Na3Sr3AlP4 (P6_3mc) by r2SCAN+rVV10 → energy of formation -1.01 eV per atom
CrMn (Fd-3m) by r²SCAN → volume 14.2 Å³ per atom
Rb2V4O9 (C2) by r²SCAN → net moment 0.00 μB per atom
NaAgBi2S4 (P2/m) by HSE06 → calculated least direct gap 2.03 eV